At the CCSD(T)//ωB97X-D3(BJ) level, gaseous IrOCl (name: chlorooxoiridium) (remark: not checked against measurements; spin-contaminated) shows a vertical ionization energy of 10.13 eV, an adiabatic ionization energy of 10.15 eV and a vertical electron affinity of 2.27 eV.
According to DFT-PBEsol, the Ni vacancy on Ni/Si-terminated fluorite NiSi2(110) (ideal truncation of the bulk crystal) (remark: the same calculation in r2SCAN missed its lab check on pure metals' adatoms; its lowest form is Si vacancy plus Si on Ni's site; which defect holds an off-stoichiometry is unsure; a lower path may exist; this ideal face wouldn't be stable in equilibrium) has an activation energy of diffusion, formation plus migration (along [-110], stoichiometric crystal at 300 °C) of 1.50 eV.
According to DFT-PBEsol, LiCu2P2 (I4/mmm) (r2SCAN-relaxed structure) has a product ρλ of resistivity and mean free path (constant mean free path, along a) of 17.5 ×10⁻¹⁶ Ω m², a product ρλ of resistivity and mean free path (constant mean free path, along c) of 16.7 ×10⁻¹⁶ Ω m² and a product ρλ of resistivity and mean free path (constant mean free path, from the conductivity's mean over directions) of 17.2 ×10⁻¹⁶ Ω m².
According to r²SCAN+rVV10, a free-standing (001) slab of polar orthorhombic (Pca21) ZrO2 with 6 cation layers (in-plane lattice biaxially strained by -1.5%, c is the polar axis, negative face decorated with H⁺ and positive face with OH⁻, each at 1 per 26 Å²) (remark: not checked against measurements) has a mean bond length of O bound to 2 cations (at the polarization's positive face) of 2.00 Å, a mean Bader charge of O bound to 2 cations (at the polarization's positive face) of -1.29 e, a mean bond length of O bound to 4 cations (at the polarization's positive face) of 2.20 Å, a mean Bader charge of O bound to 4 cations (at the polarization's positive face) of -1.36 e, a mean bond length of OH bound to 2 cations (at the polarization's positive face) of 2.23 Å and a mean Bader charge of OH bound to 2 cations (at the polarization's positive face) of -0.71 e.
According to rev-vdW-DF2, the surface reaction HCOOH(ad) → CHOH(ad) + O(ad) on ethylbenzene-modified Ru(0001) (1.3 molecules nm⁻²) (1.59 nm² cell, PhEt: ethylbenzene) (remark: this method missed its lab check on clean surfaces' barriers) has an activation barrier from the adsorbed reactant of 0.49 eV.
According to r²SCAN ΔSCF on r²SCAN+rVV10 geometries, an N atom (bonded to 3 Rh of the surface) of reacted NF3 (split into N (on Rh) and 3 × F (on Rh)) on bare Rh(111) (coverage 1.01 per nm²) (remark: not checked against measurements; other products may be lower) has a core-level N 1s binding-energy shift (relative to N bonded to 3 F in gaseous NF3, after adding the adsorbate-free surface's work function) of -11.74 eV, an initial-state part of the N 1s shift (relative to N bonded to 3 F in gaseous NF3, after adding the adsorbate-free surface's work function) of -5.83 eV and a final-state (screening) part of the N 1s shift (relative to N bonded to 3 F in gaseous NF3, after adding the adsorbate-free surface's work function) of -5.91 eV.
According to HSE06 (relaxed in HSE06), an O vacancy in amorphous InGaZnO4 (remark: a learned potential made the glass; not checked against measurements) has a standard deviation over samples of the long-range migration barrier from the deepest site (charge +2) of 0.13 eV.
According to ωB97M-V//ωB97X-D3(BJ), the gas-phase dissociation AsF2Cl⁺ → AsF2⁺ + Cl (remark: not checked against measurements) has a dissociation energy at 0 K of 1.04 eV.